Ti4MoWC4 (space group Pm, monoclinic), +1.5% biaxial strain in the (001) plane
functional: PET-MAD-S 1.6 (machine-learned potential)
remark: without LO-TO splitting
highest-frequency Γ mode without LO–TO splitting: 649 1/cm

PbZrO3 (space group P21/m, monoclinic)
functional: r²SCAN
remark: without LO-TO splitting
highest-frequency Γ mode without LO–TO splitting: 651 1/cm